First-principles data

With ωB97M-V//r²SCAN+rVV10, we obtain for an inhibitor layer of aniline (bound by aniline + OH* → C6H6N* + H2O) on OH-terminated monoclinic HfO$_{2}$(-111) (2.3 terminal and 2.3 bridging OH nm⁻²) (slab cell with a surface area of 1.31 nm²) (remark: r2SCAN+rVV10 missed its lab check on layers' densities and losses; the full layer is unfavourable at 200 °C and 100 Pa) a saturation packing density, limited by available sites or by a loss of over 0.5 eV in energy gain relative to the first molecule of 4.6 molecules per nm².
Calculations on bis(cyclopentadienyl)dimethylhafnium adsorbed on a full inhibitor layer of acetic acid (bound by AcOH → C2H3O2* + ½ H2; 7.6 per nm²), less one molecule per cell, on clean (0001) surface of ruthenium (1.57 nm² surface unit cell, gas-phase pressure of 10 Pa) with transition-state theory on r²SCAN+rVV10 (remark: not checked against measurements; with estimated vibrations) yield a log10 of the fractional coverage of physisorbed or chemisorbed intact molecules in equilibrium with the gas at 250 °C, not counting reactions of -10.0.